Simulation summary

## β-Ga2O3 (C2/m), Be on Ga's site next to Ge on Ga's site, charge +1, spin 1/2, on the Ga site with 4 O at a mean 1.84 Å and the Ga site with 4 O at a mean 1.84 Å, about C1 symmetry, nucleus: Ga with 6 O at 1.94 to 2.09 Å, 4.17 Å from the atom with the most spin
HSE06 results
quadrupole coupling eQVzz/h of ⁶⁹Ga: 9.44 MHz
field-gradient asymmetry η: 0.62
net spin on the atom (in its Voronoi cell): 0.000 electrons

## GaN, interstitial lithium atom paired with a lithium atom occupying a gallium lattice site, charge +1, spin 1, about Cs symmetry, nucleus: Ga with 4 N at 1.91 to 1.98 Å and 1 Li at 2.63 Å, 1.98 Å from the atom with the most spin, mean of 2 alike
DD-PBE0 on HSE06 geometries results
quadrupole coupling eQVzz/h of ⁶⁹Ga: 21.4 MHz
net spin on the atom (in its Voronoi cell): -0.005 electrons